formula  space group  functional  result
Cu4In3AlSe8  P1  r2SCAN meta-GGA  mean net atomic charge of Cu from Bader analysis 0.42 e; mean net atomic charge of In from Bader analysis 1.11 e; mean net atomic charge of Al from Bader analysis 2.19 e; mean net atomic charge of Se from Bader analysis -0.90 e
Ca3 In2 Sn3  Cmcm  r2SCAN meta-GGA  mean net atomic charge of Ca from Bader analysis 1.36 e; mean net atomic charge of In from Bader analysis -0.41 e; mean net atomic charge of Sn from Bader analysis -1.08 e